Computed values

[r2SCAN+rVV10] a single Cu adatom on Al(111): distance to the nearest Al atom (at its lowest site) = 2.38 Å, height above the clean surface's outermost atom (at its lowest site) = 1.67 Å, magnitude of its Hirshfeld spin moment (at its lowest site) = 0.00 μB, energy in the hcp hollow less that in the fcc hollow = 0.002 eV